Computed values

C in Fd-3m, Co on C's site, net spin 2 μB at charge -1 and 3 μB at charge -2
functional: DD-r²SCAN
double acceptor level (-1/-2) above Ev: 4.60 eV
double acceptor level (-1/-2) below Ec: 0.98 eV

4H-SiC, complex formed by S on the C site and B on the Si site, charge-state-specific ground-state geometry
functional: r²SCAN
remark: its two charges lie on unlike sites or axes; not checked against measurements
donor level (+1/0) above Ev: 2.47 eV
rate of change with pressure of ET − EV for the (+1/0) level: 5 meV/GPa
d(EC − ET)/dp, +1/0 level: -2 meV/GPa

substitutional NH2 on the Te site in a freestanding 2H-MoTe2 monolayer
functional: HSE06
remark: the same atoms are lower as another defect; such values missed their lab check
acceptor level (0/-1) above Ev: 1.30 eV
acceptor level (0/-1) below Ec: 0.27 eV
vacuum-referenced (0/-1) charge transition level: -3.92 eV

wurtzite AlN in P63mc, Ca on Al's site next to a vacancy of N, in its lowest form at each charge
functional: HSE06
remark: not checked against measurements
donor level (+1/0) above Ev: 1.74 eV
rate of change with pressure of ET − EV for the (+1/0) level: -16 meV/GPa
d(EC − ET)/dp, +1/0 level: 59 meV/GPa

HfZrO4 in Pc, S on O's site, on the O site with 2 Hf + 2 Zr neighbours at a mean 2.19 Å, net spin 0 μB at charge +4 and 1 μB at charge +3, in a metastable form at charge +3
functional: HSE06
remark: it has rearranged away from the named sites; one charge is never the lowest (negative U)
transition level (+4/+3) above Ev: 2.90 eV
transition level (+4/+3) below Ec: 2.72 eV

alpha-Al2O3 in R-3c, Cl on O's site next to Ga on Al's site, in its lowest form at each charge
functional: r²SCAN
remark: not checked against measurements
transition level (+1/-1) above Ev: 5.83 eV
rate of change with pressure of ET − EV for the (+1/-1) level: 32 meV/GPa
d(EC − ET)/dp, +1/-1 level: 17 meV/GPa

wurtzite BeO in P6_3mc, complex formed by B on the Be site and B on the Be site, charge-state-specific ground-state geometry
functional: HSE06
remark: not checked against measurements
acceptor level (0/-1) above Ev: 7.59 eV
rate of change with pressure of ET − EV for the (0/-1) level: 37 meV/GPa
d(EC − ET)/dp, 0/-1 level: 13 meV/GPa

orthorhombic Sb2S3, Ti at an interstitial site
functional: DD-RSH-CAM
remark: a lower state may be missing; less sure for a partly filled d or f shell; this method missed its lab check
transition level (+4/+3) above Ev: 0.59 eV
transition level (+4/+3) below Ec: 1.22 eV

luzonite-type Ga0.75Al0.25As, F on the As site, alloy with an ordered atomic arrangement
functional: G0W0 from r²SCAN + r²SCAN relaxation energies
remark: a charge may not be stable; not converged with the cell's size; not checked against measurements
transition level (0/-2) above Ev: 1.57 eV

BiSbTe3 in P2/m, Ga on the Bi site, alloy with an ordered atomic arrangement
functional: G0W0 from r²SCAN + r²SCAN+rVV10 relaxation energies
remark: an unsure finite-size correction; spin-orbit coupling matters here, and is left out; a charge may not be stable; a lower state may be missing; not converged with the cell's size; not checked against measurements
double acceptor level (-1/-2) above Ev: 0.37 eV

wurtzite GaN, complex formed by S on the N site and F on the N site, charge-state-specific ground-state geometry
functional: r²SCAN
remark: the pair may not be bound; its two charges lie on unlike sites or axes; not checked against measurements
transition level (+3/+1) above Ev: 1.27 eV
rate of change with pressure of ET − EV for the (+3/+1) level: -8 meV/GPa
d(EC − ET)/dp, +3/+1 level: 43 meV/GPa

tetragonal perovskite PbTiO3, Re on the Ti site
functional: DD-RSH-CAM
remark: spin-orbit coupling matters here, and is left out; less sure for a partly filled d or f shell
triple donor level (+3/+2) above Ev: 1.21 eV
triple donor level (+3/+2) below Ec: 2.65 eV
double donor level (+2/+1) above Ev: 1.72 eV
double donor level (+2/+1) below Ec: 2.14 eV
donor level (+1/0) above Ev: 2.00 eV
donor level (+1/0) below Ec: 1.86 eV

hexagonal CdS, Pd at an interstitial site
functional: G0W0 from r²SCAN + r²SCAN+rVV10 relaxation energies
remark: a lower state may be missing; less sure for a partly filled d or f shell; not converged with the cell's size; not checked against measurements
donor level (+1/0) above Ev: 1.05 eV

zinc-blende ZnS in F-43m, Si on the Zn site
functional: r²SCAN with HSE06 band edges
remark: the host's gap may be too narrow
transition level (+2/0) above Ev: 2.32 eV
transition level (+2/0) below Ec: 1.05 eV

MgO in Fm-3m, Rh on the Mg site, total spin moment of 0 μB in the +1 charge state and 1 μB in the 0 charge state
functional: r²SCAN
remark: this method missed its lab check
donor level (+1/0) above Ev: 3.05 eV
donor level (+1/0) below Ec: 2.64 eV

α-quartz SiO2 in P3221, Mg on Si's site next to N on O's site, in its lowest form at each charge
functional: DD-r²SCAN
remark: not checked against measurements
double donor level (+2/+1) above Ev: 3.45 eV

Zn4SeS3 in P-43m, Ru on Zn's site, an ordered alloy
functional: DD-RSH-CAM
remark: less sure for a partly filled d or f shell
double donor level (+2/+1) above Ev: 0.67 eV
double donor level (+2/+1) below Ec: 3.04 eV
donor level (+1/0) above Ev: 1.08 eV
donor level (+1/0) below Ec: 2.63 eV
acceptor level (0/-1) above Ev: 2.60 eV
acceptor level (0/-1) below Ec: 1.10 eV

baddeleyite-type HfO2, complex formed by Sn on the Hf site and Lu on the Hf site, charge-state-specific ground-state geometry
functional: HSEsol
remark: not checked against measurements
acceptor level (0/-1) above Ev: 0.53 eV
rate of change with pressure of ET − EV for the (0/-1) level: 0 meV/GPa
d(EC − ET)/dp, 0/-1 level: 11 meV/GPa

sinoite (Si2N2O), O antisite on the N site, net spin moment: 0 μB for charge -1, 1 μB for charge -2, metastable defect configuration for charge -2
functional: HSE06
remark: one charge is never the lowest (negative U); one charge would lose its carrier to a band
double acceptor level (-1/-2) above Ev: 6.65 eV
double acceptor level (-1/-2) below Ec: -0.05 eV

InAlP2 in P-4m2, interstitial Pt
functional: r²SCAN with HSE06 band edges
remark: a lower state may be missing; spin-orbit coupling matters here, and is left out; less sure for a partly filled d or f shell; a charge may not be stable
double donor level (+2/+1) above Ev: 0.04 eV
double donor level (+2/+1) below Ec: 2.22 eV

rutile GeO2 in P4_2/mnm, C on the O site
functional: HSE06
remark: an unsure finite-size correction; the host's gap may be too narrow
transition level (+6/+4) above Ev: 1.44 eV
transition level (+6/+4) below Ec: 2.33 eV

an extra Ag atom in amorphous TiO2, mean over cells' lowest sites
functional: PBEsol on r²SCAN geometries
remark: not checked against measurements; a learned potential made the glass; charge or spin leaves the guest in some cells
double donor level (+2/+1) above Ev: 0.65 eV

interstitial of H within the atomic layer of free-standing single-layer GaS
functional: HSE06
remark: such values missed their lab check
transition level (+1/-1) above Ev: 1.92 eV
transition level (+1/-1) below Ec: 1.32 eV
vacuum-referenced (+1/-1) charge transition level: -4.86 eV

rhombohedral AlF3, Ar at an interstitial site
functional: G0W0 from r²SCAN + r²SCAN relaxation energies
remark: a lower state may be missing; the carriers may be the host's own; a charge may not be stable; the host's gap may be too narrow; not converged with the cell's size; not checked against measurements
donor level (+1/0) above Ev: 1.95 eV